DFT results

tetragonal K2ScH5 (space group P4/mmm, No. 123) by SevenNet-0 (machine-learned potential) => c44 7.50 GPa, VRH Poisson's ratio 0.253, speed of sound (longitudinal, polycrystalline) 4.268 km s⁻¹, transverse sound velocity vt of the polycrystalline aggregate 2.455 km s⁻¹, Debye temperature from elastic constants 303.9 K
tetragonal Na2InGaSe4 (space group I-42m, No. 121) by LDA => c44 0.11 GPa
tetragonal ordered InAs0.2Sb0.8 (space group I-4, No. 82) by SevenNet-0 (machine-learned potential) => c44 14.79 GPa, VRH Poisson's ratio 0.351, empirical-model Hv 1.906 GPa, speed of sound (longitudinal, polycrystalline) 3.194 km s⁻¹, transverse sound velocity vt of the polycrystalline aggregate 1.531 km s⁻¹, Debye temperature from elastic constants 156.6 K
rhombohedral ZnIn4P4S (space group R3m, No. 160) by MACE-MPA-0 (machine-learned potential) => c44 23.77 GPa, VRH Poisson's ratio 0.316, speed of sound (longitudinal, polycrystalline) 4.785 km s⁻¹, transverse sound velocity vt of the polycrystalline aggregate 2.484 km s⁻¹, Debye temperature from elastic constants 280.9 K